Simulation summary

Calculations on an O atom (bonded to 1 In, 2 Ga and 1 Zn; 2.83 Å from the defect) at interstitial H (charge -1; as H on metal; nearest metals Ga at 1.5 Å, Zn at 2.3 Å, Ga at 3.1 Å, Ga at 3.2 Å and Ga at 3.2 Å) in a-In–Ga–Zn–O with cation ratio In:Ga:Zn = 1:2:1 with HSE06 on r2SCAN geometries (remark: such values missed their lab check; a learned potential made the glass; usually not the lowest form at this charge; the sign means little, as η is near 1) yield a ¹⁷O quadrupole coupling constant (C_Q) of 1.40 MHz.